{"formula": "Al5RuMo2", "sg": "P4/mmm", "case": "Pd(Ru) center, 1 in 4", "xc": "optB88-vdW", "density of states within about 0.4 eV of the Fermi level [states/eV per atom]": 0.634}
{"formula": "Rh2RuTa", "sg": "P4/mmm", "xc": "r2SCAN", "density of states within about 0.4 eV of the Fermi level [states/eV per atom]": 0.724}
{"formula": "SnAs", "sg": "I4mm", "xc": "r2SCAN", "density of states within about 0.4 eV of the Fermi level [states/eV per atom]": 0.271}
{"formula": "Zn3Sr", "sg": "Pmmn", "case": "(1 0 0) surface, 8.6 Å film", "xc": "HSE06", "density of states within about 0.2 eV of the Fermi level [states/eV per atom]": 0.447}
{"formula": "Ca2FeO3Br", "sg": "P4/nmm", "case": "sheet, 1 layer", "xc": "r2SCAN+rVV10", "remark": "not the ground state", "net moment [μB/atom]": 0.67}
{"formula": "Sn3SeTe2", "sg": "P-3m1", "case": "P substituting for Se, 1 in 4", "xc": "r2SCAN", "lattice constant a [Å]": 4.385, "lattice constant c [Å]": 10.77, "mean distance from the doped site to its 6 nearest neighbours [Å]": 2.891, "change in volume per atom [%]": -2.014}
{"formula": "ScNaAsPO7", "sg": "P1", "xc": "HSE06", "energy of mixing from NaScAs2O7 and NaScP2O7 in the C2 structure [meV/atom]": 2.837}
{"formula": "FeAgF4", "sg": "Cmcm", "case": "Ru(Fe) center, 1 in 6", "xc": "r2SCAN", "remark": "not the ground state", "net spin moment of the cell [μB]": 26, "largest spin moment on one atom [μB]": 4.140}
{"formula": "Be3CdZn2Te6", "sg": "P3m1", "case": "Cl substituting for Te (site 2 of 6), 1 in 24", "xc": "HSE06", "calculated gap between filled and empty levels [eV]": 0.000}
{"formula": "YLu3S3O4", "sg": "Amm2", "xc": "r2SCAN", "mean distance from Lu to its 4 nearest neighbours [Å]": 2.217}
{"formula": "antiperovskite Ba3SnO", "sg": "Pm-3m", "case": "Cl substituting for O, 1 in 8", "xc": "B3LYP", "net spin moment of the cell [μB]": 3, "largest spin moment on one atom [μB]": 0.026}
{"formula": "VSiTe", "sg": "P4/nmm", "xc": "r2SCAN", "calculated band gap [eV]": 0.00}
{"formula": "theta-Al2Cu", "sg": "I4/mcm", "case": "(101) surface, 7.5 Å film", "xc": "LDA", "density of states within about 0.2 eV of the Fermi level [states/eV per atom]": 0.330}
{"formula": "Rh6Bi3Te8Se", "sg": "P1", "case": "middle pair", "xc": "r2SCAN+SOC", "remark": "doubtful: it includes the strain energy of another functional's geometry", "interaction energy of the pair (negative for attraction) [eV]": 0.072}
{"formula": "Bi2ScSbSe6", "sg": "Cm", "xc": "PET-MAD-S 1.6+D3(BJ) (machine-learned potential)", "lowest optical phonon at the zone centre (negative if imaginary) [cm⁻¹]": 44.87}
{"formula": "InY3S", "sg": "Cmcm", "case": "Se(S) center, 1 in 6", "xc": "MS1", "density of states within about 0.4 eV of the Fermi level [states/eV per atom]": 0.730}
{"formula": "enargite-type Cu3SbS4", "case": "Pd(Sb) center, 1 in 4", "xc": "PBEsol", "substitution energy [eV]": 0.31}
{"formula": "FeMgF4", "sg": "C2/c", "xc": "BEEF-vdW", "calculated band gap [eV]": 0.48}
{"formula": "Fe3La2", "sg": "P-3m1", "case": "(10-10) surface, 7.0 Å film", "xc": "HSE06", "remark": "doubtful", "work function [eV]": 3.06}
{"formula": "ordered YAgZr0.5Ti0.5S4", "sg": "C2/m", "xc": "PET-OMat-S (machine-learned potential)", "bulk modulus [GPa]": 62}
{"formula": "Ag4NaCl5", "sg": "I4/mmm", "xc": "PBEsol", "energy of formation [eV/atom]": -0.70}
{"formula": "ZrBaF6", "sg": "Cmme", "case": "(1 1 0) surface, 12.6 Å film", "xc": "r2SCAN", "electron affinity [eV]": 1.88}
{"formula": "Cu9Ag", "sg": "C2/m", "case": "(1 0 0) surface, 16.2 Å film", "xc": "vdW-DF3-opt2", "calculated band gap [eV]": 0.00}
{"formula": "AgPd3", "sg": "P6_3/mmc", "xc": "r2SCAN-L", "calculated band gap [eV]": 0.00}